Calculated properties

At the r²SCAN level, Na7Al(CO3)2(HCO3)2F4 [P-1] shows an elastic stiffness constant C24 of 2.2 GPa, an elastic stiffness constant C25 of -1.9 GPa, an elastic stiffness constant C26 of -12.3 GPa, an elastic stiffness constant C34 of 15.0 GPa, an elastic stiffness constant C35 of 1.9 GPa and an elastic stiffness constant C36 of -6.6 GPa.
At the r2SCAN+rVV10 level, Bi1 Cs2 Pb1 [Pbcm] shows an average volume per atom of 45 Å3/atom.
At the r²SCAN level, Ca1 N6 Ta4 [Cmcm] shows a calculated band gap with SOC of 0.00 eV.
According to r2SCAN+SOC, B2 Co5 Fe2 Si1 [P4/mbm] has a spin magnetisation of 1.31 T.